Simulation summary

2H-LiTaS₂ (temperature: 300) was studied in Boltzmann equation in PBEsol, where its average lattice thermal conductivity at 300 K from the Boltzmann transport equation (PBEsol) equals 13.82 W m-1 K-1.
Within r2SCAN+D4, ZrTiTe4 (space group P2/m) is found to have a formation energy from the elements of -0.93 eV per atom.
cubic ZrOS was studied in r2SCAN with independent particles and HSE06's gap, where absorption reaches 1 per μm (remark: by direct transitions alone, 0.70 eV above the indirect gap), where its optical absorption edge taken at α = 1 μm⁻¹ equals 4.24 eV.
Within HSE06, BaAg₂GeSe₄ (space group #23) is found to have a calculated Eg of 0.92 eV. When BaAg2GeSe4 (I222) is measured, the band gap is 1.57 eV (orthorhombic).